Computed values

A rhodium dopant on an osmium site in OsAl (space group Pm-3m, cubic) was studied in PBEsol on r2SCAN geometries (remark: not checked against measurements), where its solution energy of Rh relative to bulk Rh and bulk Os equals -1.44 eV.

a ferroelectric Pca2_1 Hf$_{0.5}$Zr$_{0.5}$O$_2$(001) film sandwiched between Ta-terminated TaN(111) electrodes under short-circuit conditions (8 cation planes thick, ordered alloy, rock-salt TaN strained to fit the film, abrupt single-domain model, polarization counted from cubic fluorite, with 1 O added for each outermost cation at its top interface, polarized away from the top interface) was studied in LDA on r2SCAN+rVV10 geometries (remark: not checked against measurements; an electrode reconstructed in the reference capacitor; includes any change in the interface's reconstruction), where its excess-oxygen formation energy at the initially stoichiometric interface (uncorrected, chemical potential set by O$_2$ at 0 K) equals -5.35 eV per O added.